Simulation summary

We ran PBE on lead(II) fluoride in C2/m and found that its ΔEf is -2.27 eV per atom. Measurements on PbF2 (orthorhombic, Pnma) find a formation enthalpy of -677 kJ/mol.
When NiCo3GeO8 in R3m is calculated with r2SCAN+U, the ΔEf is -1.23 eV per atom.
We ran r²SCAN on Rh2Be3 in I4/mmm and found that its mass per unit volume is 7.65 g/cm3, its formation energy ΔEcp relative to the most competing phases is 38 meV per atom, its crystal binding energy relative to isolated atoms is 5.05 eV per atom and its density of states at the Fermi energy is 0.26 per eV per atom.
When LuF3 in R-3 is calculated with r2SCAN+D4, the net magnetic moment μ is 0.00 μB/atom.
When CaMnN2 in R-3m is calculated with r²SCAN, the largest atom-resolved magnetic moment is 2.76 Bohr magnetons, the magnetic polarization J is 0.00 T and the ferromagnetic stabilization energy relative to the lowest competing magnetic order is -4.8 meV per magnetic atom.
We ran r2SCAN+rVV10 on PdPt2S6 in P-31m and found that its net magnetic moment μ is 0.00 μB/atom.
When TbAu2Pb5 in Amm2 is calculated with r²SCAN, the ΔEf is -0.26 eV per atom.
When CaRuSi in P4/nmm is calculated with r²SCAN, the shear elastic modulus is 48 GPa and the Young modulus is 119 GPa.